Simulation summary

Formula  Space group  Theory  Remark  Mean electronic relative permittivity  Long-wavelength refractive index (mean over directions)
CdHgPI  Pmm2  PBE+D3(BJ)  doubtful  8.357  2.891
K4AgAuBi2  C2/m  PBE  doubtful  8.984  2.997